First-principles data

At the HSE06+D3 level, C18H16N2O4 (space group P-1, triclinic) (remark: doubtful) shows a mh* (harmonic average over directions) of 3.739 m_e. At the TASK level, Pb2BiI (space group R-3m) shows a mh* (harmonic average over directions) of 0.090 m_e. According to LDA, Sr2NaAuO4 (space group P4/mmm) has a mh* (harmonic average over directions) of 1.214 m_e. At the mBJ level, K2HgSiTe4 (space group I-42m, tetragonal) (+0.75% uniaxial strain along [001]) shows a mh* (harmonic average over directions) of 0.951 m_e. At the LDA level, BiPTe2S4 (space group P1, triclinic) (remark: doubtful) shows a mh* (harmonic average over directions) of 0.857 m_e. According to r2SCAN+D3(BJ), YZnPS (space group R-3m, rhombohedral) has a mh* (harmonic average over directions) of 0.404 m_e. According to PBEsol+D3(BJ), C4H12I4N2 (space group P-1) has a mh* (harmonic average over directions) of 1.236 m_e. According to r2SCAN, Ba5As2OTe (space group P4/mmm) has a mh* (harmonic average over directions) of 0.341 m_e, a polycrystalline shear modulus in the Voigt-Reuss-Hill approximation of 21.42 GPa, a Young's modulus E in the Hill approximation of 53.79 GPa, a stiffness matrix element C11 of 77.92 GPa and a stiffness matrix element C12 of 19.29 GPa. According to PBEsol, Ca8Te3SeCl8 (space group C2/m, monoclinic) has a mh* (harmonic average over directions) of 0.714 m_e. At the PBEsol level, C16H30Si2 (space group P-1, triclinic) (at 1 GPa) shows a mh* (harmonic average over directions) of 2.724 m_e. According to r2SCAN, Na2MgZnF6 (space group R3, rhombohedral) (remark: doubtful) has a mh* (harmonic average over directions) of 6.824 m_e. According to LDA, Ba2Al2O5 (space group P4/mmm) (on the lattice of Ba2Sc2O5) (remark: doubtful) has a mh* (harmonic average over directions) of 0.997 m_e. According to PBEsol, Pb5Se3Te2 (space group C2/m) (at 1.5 GPa) (remark: doubtful: the gap is so narrow that the bands may be inverted) has a mh* (harmonic average over directions) of 0.094 m_e. According to PBEsol, Cd2ZnSSe2 (space group Cmc21) (+1.2% uniaxial strain along [100]) has a mh* (harmonic average over directions) of 0.236 m_e, an energy difference ΔE with respect to the unstrained lattice of 0.534 meV/atom and a tension-positive uniaxial stress of 0.653 GPa. According to mBJ, Al4Se4TeS (space group Pmm2, orthorhombic) (+3% biaxial strain in the (100) plane) has a mh* (harmonic average over directions) of 2.086 m_e. At the r2SCAN+D4 level, C22H14N2O2S (space group C2/c, monoclinic) (remark: doubtful) shows a mh* (harmonic average over directions) of 7.458 m_e. According to PBEsol, SnCd4S3Se2 (space group R3m) has a mh* (harmonic average over directions) of 0.370 m_e. At the r2SCAN+D3(BJ) level, C6H14N2 (space group P21/c) shows a mh* (harmonic average over directions) of 2.186 m_e. At the LDA level, tristrontium dibismuthide (Sr3Bi2) (space group R-3c, rhombohedral) shows a mh* (harmonic average over directions) of 0.191 m_e. At the MS1 level, ScAgV2O7 (space group C2, monoclinic) shows a mh* (harmonic average over directions) of 2.648 m_e. At the r2SCAN level, AlSnO3 (space group P-31m, trigonal) shows a mh* (harmonic average over directions) of 0.540 m_e, a polycrystalline shear modulus in the Voigt-Reuss-Hill approximation of 49.58 GPa, a Young's modulus E in the Hill approximation of 130.3 GPa, a stiffness matrix element C11 of 255.1 GPa and a stiffness matrix element C12 of 82.26 GPa. According to r2SCAN+D4, C5H4N2O3Se2 (space group P-1, triclinic) has a mh* (harmonic average over directions) of 2.254 m_e. According to vdW-DF2, TlNbO4 (space group P2/c, monoclinic) (on the lattice of InNbO4) (remark: doubtful) has a mh* (harmonic average over directions) of 1.474 m_e. At the GFN1-xTB (tight binding) level, SnSi5N8 (space group Pm) (+2.25% shear strain between [010] and [001]) shows a mh* (harmonic average over directions) of 2.177 m_e, an energy difference ΔE with respect to the unstrained lattice of 1.090 meV/atom and a σ_shear of 1.345 GPa. According to HLE17, Ca2Pb4Se3S3 (space group P2/m, monoclinic) has a mh* (harmonic average over directions) of 0.299 m_e. At the r2SCAN level, Y3Ta2N5O2 (space group I4/mmm, tetragonal) (remark: doubtful) shows a mh* (harmonic average over directions) of 0.880 m_e. At the TASK level, C6HBr2N3O6 (space group C2, monoclinic) (at 1.5 GPa) (remark: doubtful) shows a mh* (harmonic average over directions) of 2.545 m_e. At the r2SCAN+D3(BJ) level, SnGeS2Se2 (space group Cm, monoclinic) (+2% biaxial strain in the (100) plane, other dimensions held) (remark: doubtful) shows a mh* (harmonic average over directions) of 1.161 m_e. According to rev-vdW-DF2, lanthanum tantalate (LaTaO4) (space group Pbca, orthorhombic) (+2.4% biaxial strain in the (001) plane) has a mh* (harmonic average over directions) of 1.582 m_e. At the rev-vdW-DF2 level, GST124 (GeSb2Te4) (space group R3m, rhombohedral) (+2.4% uniaxial strain along [11-20], other dimensions held) (remark: doubtful: the gap is so narrow that the bands may be inverted) shows a mh* (harmonic average over directions) of 0.201 m_e. According to PBEsol, sodium pyrosilicate (Na6Si2O7) (space group P2/c, monoclinic) (remark: doubtful) has a mh* (harmonic average over directions) of 6.615 m_e. According to r2SCAN, Ga5AlP4Sb2 (space group Pmm2, orthorhombic) has a mh* (harmonic average over directions) of 0.243 m_e.